Calculated properties

monoclinic TlPuSn2I8 (P2/m) / r2SCAN+U / Vzz at the Tl nucleus 5.08 ×10²¹ V/m² / Tl quadrupolar asymmetry parameter ηQ 0.77 / Vzz at the Sn nucleus -3.08 ×10²¹ V/m² / Sn quadrupolar asymmetry parameter ηQ 0.50
orthorhombic CaAg2Zn (Cmcm) / DFT (r2SCAN) / Vzz at the Ca nucleus -0.88 ×10²¹ V/m² / Ca quadrupolar asymmetry parameter ηQ 0.55 / magnitude of CQ(Ca) 0.864 MHz / highest Ca NQR frequency 0.179 MHz / Vzz at the Zn nucleus 2.79 ×10²¹ V/m² / Zn quadrupolar asymmetry parameter ηQ 0.69